With PBE, we obtain for beta-NaS in P63/mmc (under 2 GPa) a relative volume variation of -6.684 %.
With r2SCAN, we obtain for GaAl2Sb3 in I-4m2 (uniaxial [001] strain of +1%) a calculated minimum direct band gap of 1.087 eV.